DFT results

Formula  Symmetry  Functional  Wavenumber of the lowest-lying optical phonon at the Brillouin zone centre (negative if imaginary) [cm-1]
magnesium boron nitride  P4/mmm  HISS  157.7